Calculated properties

- Ti4C2SbTe (space group P-6m2): MS2 density of states N(E) averaged over approximately EF ± 0.2 eV 0.548 states/eV per atom
- V2MoCr (space group Fm-3m), +1.5% uniaxial strain along [110]: HISS density of states N(E) averaged over approximately EF ± 0.2 eV 0.633 states/eV per atom, average vF 6.402 10⁵ m/s, E_strain 11.70 meV/atom, stress along the uniaxial loading direction (positive for tension) -6.123 GPa
- SrPtSn2Si (space group I4mm): LDA+U V/N 22.5 Å^3/atom
- BaMgAl3 (space group I-4m2, tetragonal): r2SCAN meta-GGA mass per unit volume 3.195 g/cm^3, avg. NN distance rNN 2.910 Å, lattice constant a 4.626 Å, c 11.78 Å, first-shell ⟨d⟩ at the Al site 2.795 Å
- In2Al4P3Sb3 (space group P3m1): r2SCAN meta-GGA directional harmonic mean hole mass ⟨1/mh*⟩⁻¹ 0.246 m0
- CaRhAlSi2 (space group I-4m2, tetragonal): r2SCAN meta-GGA (remark: without LO-TO splitting) maximum zone-center phonon frequency (no LO-TO splitting) 420 cm-1
- SrZr2Pt2 (space group I4/mmm, tetragonal): PET-OMat-S (machine-learned potential) formation energy from the elements -0.82 eV/atom
- BaLuO6I (space group P312, trigonal), (0001) in-plane biaxial strain of +2%: PBEsol+D3(BJ) calculated E_gap 1.67 eV
- SrNiGe3 (space group I4mm, tetragonal): DFT-LDA V/N 18.2 Å^3/atom
- half-Heusler TiPtGe: PET-OMAD-S (machine-learned potential) V/N 17.3 Å^3/atom
- Al6As5Sb (space group P3m1, trigonal), (0001) in-plane biaxial strain of -3%: GFN1-xTB (tight binding) E_strain 17.06 meV/atom, average of the two in-plane principal stresses (tension taken as positive) -4.270 GPa
- ZrTaSnTe6 (space group P3m1, trigonal): SOGGA (remark: doubtful: it includes the strain energy of another functional's geometry) formation energy from the elements -0.37 eV/atom
- TiCrMo (space group Imma, orthorhombic): r2SCAN meta-GGA mass per unit volume 7.219 g/cm^3, avg. NN distance rNN 2.632 Å, lattice constant a 4.945 Å, cell parameter along the b axis 5.153 Å, c 7.071 Å, avg. distance from Cr to its 6 NNs 2.499 Å
- L12 TiPt3 (space group Pm-3m), -1% uniaxial strain along [111]: HSE06 hybrid DFT calculated E_gap 0.00 eV
- ZnSe (space group P63mc, hexagonal), same cell size and shape as ZnS: DFT (PBEsol) static dielectric constant ε0 8.8; vs experiment: unstrained ZnSe (F-43m): static permittivity 8.7
- YTiN (space group P4/nmm, tetragonal): r2SCAN meta-GGA V/N 16.1 Å^3/atom